DFT results

crystal & system & method & remark & closest O···Cu contact, O of the molecule to Cu of the surface [Å] & closest N···Cu contact, N of the molecule to Cu of the surface [Å] & height of the precursor Hf atom above the topmost heavy atom of the undisturbed layer [Å] & net Bader charge of the adsorbed molecule [e] \\
\hline
clean copper (111) surface & Hf(NO3)4 adsorbed on a full inhibitor layer of acetylacetone (enol) (bound by Hacac → C5H7O2* + ½ H2; 2.7 per nm²), 1.48 nm² periodic slab model & r²SCAN+rVV10 & the inhibitors move aside, over an unknown barrier & 2.04 & 2.00 & 0.8 & -1.51 \\